Compound, Space group, Theory, Remark, Result
SbScO3, "R3m, rhombohedral", HSE06 hybrid DFT, doubtful, hole effective mass m_h* harmonically averaged over directions 1.786 m₀
SrSe3, P-421m, TASK, -, hole effective mass m_h* harmonically averaged over directions 1.389 m₀
Zn2BiSbO6, "R-3, rhombohedral", PBEsol+U+D3(BJ), -, hole effective mass m_h* harmonically averaged over directions 1.199 m₀; G_H 55.53 GPa; isotropic Young's modulus in the Voigt–Reuss–Hill (VRH) scheme 147.8 GPa; C11 260.8 GPa; C12 122.6 GPa
Cu2CdSiSTe3, "Cm, monoclinic", DFT (PBEsol), -, hole effective mass m_h* harmonically averaged over directions 0.165 m₀; G_H 24.29 GPa; isotropic Young's modulus in the Voigt–Reuss–Hill (VRH) scheme 64.41 GPa; Voigt-Reuss-Hill Poisson ratio ν_VRH 0.326; aggregate compressional wave velocity V_P 4.060 km s⁻¹
Ba3Lu2Se6, "I4/mmm, tetragonal", r2SCAN+D3(BJ)-ATM, -, hole effective mass m_h* harmonically averaged over directions 0.557 m₀
Na2CaCl4, "C2/m, monoclinic", HSE06 hybrid DFT, doubtful, hole effective mass m_h* harmonically averaged over directions 3.952 m₀
Sn2TiS3Se3, "P3m1, trigonal", r2SCAN+rVV10, -, hole effective mass m_h* harmonically averaged over directions 0.228 m₀; G_H 22.04 GPa; isotropic Young's modulus in the Voigt–Reuss–Hill (VRH) scheme 54.80 GPa; C11 128.6 GPa; C12 32.66 GPa
ScBa2TaO6, Amm2, DFT (PBEsol), doubtful, hole effective mass m_h* harmonically averaged over directions 1.639 m₀
AgRhS2, "R-3m, rhombohedral", DFT (PBEsol), -, hole effective mass m_h* harmonically averaged over directions 0.883 m₀; G_H 25.63 GPa; isotropic Young's modulus in the Voigt–Reuss–Hill (VRH) scheme 71.06 GPa; C11 136.3 GPa; C12 61.55 GPa
ZrPtPb, "F-43m, cubic", DFT-LDA, -, hole effective mass m_h* harmonically averaged over directions 0.345 m₀; G_H 60.40 GPa; isotropic Young's modulus in the Voigt–Reuss–Hill (VRH) scheme 159.2 GPa; C11 215.7 GPa; C12 110.1 GPa
PbMg4Te2SSe2, "Cm, monoclinic", SOGGA, -, hole effective mass m_h* harmonically averaged over directions 0.384 m₀; PbMg4S3Se2–PbMg4Te3Se2 mixing energy (C2/m endmembers as reference) 22.91 meV/atom
Ca3PI3, Pmm2, r2SCAN meta-GGA, -, hole effective mass m_h* harmonically averaged over directions 1.308 m₀
LuAgOS, Cmme, r2SCAN meta-GGA, doubtful, hole effective mass m_h* harmonically averaged over directions 0.690 m₀
Ba2SeH2, "P-3m1, trigonal", BEEF-vdW, -, hole effective mass m_h* harmonically averaged over directions 0.754 m₀; G_H 18.17 GPa; isotropic Young's modulus in the Voigt–Reuss–Hill (VRH) scheme 45.21 GPa; C11 50.42 GPa; C12 15.45 GPa
NaZn2AlSe3S, "Cm, monoclinic", HSE06 hybrid DFT, doubtful, hole effective mass m_h* harmonically averaged over directions 0.504 m₀
CaGa2SiP3N, "Cm, monoclinic", r2SCAN+D4, doubtful, hole effective mass m_h* harmonically averaged over directions 0.636 m₀
NaRbBi2O4, "C2, monoclinic", r2SCAN+D3(BJ)-ATM, -, hole effective mass m_h* harmonically averaged over directions 1.825 m₀
AgInSTe, "Cc, monoclinic", r2SCAN meta-GGA, -, hole effective mass m_h* harmonically averaged over directions 0.230 m₀
Sc4SnO8, "C2/m, monoclinic", DFT (PBEsol), -, hole effective mass m_h* harmonically averaged over directions 3.850 m₀; G_H 42.73 GPa; isotropic Young's modulus in the Voigt–Reuss–Hill (VRH) scheme 114.1 GPa; Voigt-Reuss-Hill Poisson ratio ν_VRH 0.335; aggregate compressional wave velocity V_P 6.524 km s⁻¹
Cu2CdZrS2Se2, "Fmm2, orthorhombic", MS-PBEl, -, hole effective mass m_h* harmonically averaged over directions 1.100 m₀
RbLiHgTe2, "Cmme, orthorhombic", r2SCAN meta-GGA, -, hole effective mass m_h* harmonically averaged over directions 1.494 m₀; highest zone-center phonon frequency of the computed cell 317.7 cm-1
YSc2InN4, "P-42m, tetragonal", mTASK, doubtful, hole effective mass m_h* harmonically averaged over directions 2.777 m₀
WMoS2Se2, "P-6m2, hexagonal", rVV10, -, hole effective mass m_h* harmonically averaged over directions 0.801 m₀; G_H 34.93 GPa; isotropic Young's modulus in the Voigt–Reuss–Hill (VRH) scheme 86.37 GPa; C11 192.8 GPa; C12 46.45 GPa
KSnSe2S, "P-1, triclinic", DFT-LDA, -, hole effective mass m_h* harmonically averaged over directions 1.222 m₀